HSE06 predicts that the (10-10) surface of CoAuCu4Sn6 (P-3m1) (3.5 Å film) has a D(E) averaged from about 0.2 eV below to about 0.2 eV above EF of 0.332 states/eV per atom and a spin polarization P close to the Fermi level of 10.08 %.
HSE06 predicts that a (010) film of Fe2Zr3Si4 (about 8 Å thick (on the ordered crystal's own axes)) has a D(E) averaged from about 0.2 eV below to about 0.2 eV above EF of 0.302 states/eV per atom, a spin polarization P close to the Fermi level of -0.34 % and a highest spin magnetic moment among all atomic sites of 2.777 Bohr magnetons.
HSE06 predicts that a Pd4Au3(0 1 0) slab (Immm) (t_film = 7.9 Å) has a D(E) averaged from about 0.2 eV below to about 0.2 eV above EF of 0.478 states/eV per atom.
r²SCAN predicts that a MoIr2(0 0 1) slab (Cmcm) (t_film = 10.9 Å) has a D(E) averaged from about 0.2 eV below to about 0.2 eV above EF of 0.856 states/eV per atom.
SOGGA predicts that the (101) surface of V2Pt3Zn (P4/mmm) (10.6 Å film) has a D(E) averaged from about 0.2 eV below to about 0.2 eV above EF of 0.818 states/eV per atom, a spin polarization P close to the Fermi level of 6.76 % and a highest spin magnetic moment among all atomic sites of 0.988 Bohr magnetons.
PBEsol predicts that NiTa2Se6 (C2/m) has a D(E) averaged from about 0.2 eV below to about 0.2 eV above EF of 0.215 states/eV per atom.
r²SCAN predicts that the (110) surface of MgSc2Zn (P4/mmm) (7.0 Å film) has a D(E) averaged from about 0.2 eV below to about 0.2 eV above EF of 1.056 states/eV per atom.
r²SCAN gives a thin film exposing the (110) face of Ca2PdAu (with a thickness of about 10 Å) a D(E) averaged from about 0.2 eV below to about 0.2 eV above EF of 0.419 states/eV per atom.
r2SCAN+SOC predicts that a Ti2RuAu(1 1 0) slab (P4/mmm) (t_film = 8.6 Å) has a D(E) averaged from about 0.2 eV below to about 0.2 eV above EF of 0.935 states/eV per atom.
LDA (VWN) predicts that Y2CuGa (Fm-3m) has a D(E) averaged from about 0.2 eV below to about 0.2 eV above EF of 0.812 states/eV per atom and an average Fermi velocity of 2.325 10⁵ m/s.
r²SCAN gives VMo4 (C2/m) a D(E) averaged from about 0.2 eV below to about 0.2 eV above EF of 0.502 states/eV per atom.
PBEsol gives a Sc2NS(11-20) slab (P63/mmc) (t_film = 8.3 Å) a D(E) averaged from about 0.2 eV below to about 0.2 eV above EF of 0.353 states/eV per atom.